DFT results

1. SeTeW [P-6m2], (0001) in-plane biaxial strain of -0.75%: r²SCAN+D3(BJ) (remark: doubtful) average high-frequency dielectric constant 13.64, n_∞ (orientational average) 3.694
2. Mg3O4Zn [P-43m], (001) in-plane biaxial strain of -1.5%: DFT (PBEsol) average high-frequency dielectric constant 3.440, n_∞ (orientational average) 1.855, birefringence (n_e − n_o) -0.003